Simulation summary

intermetallic PtMgIn in #216
functional: r2SCAN
remark: doubtful
energy of mixing from PtIn2 and PtMg2 in the Fm-3m structure: -52.01 meV/atom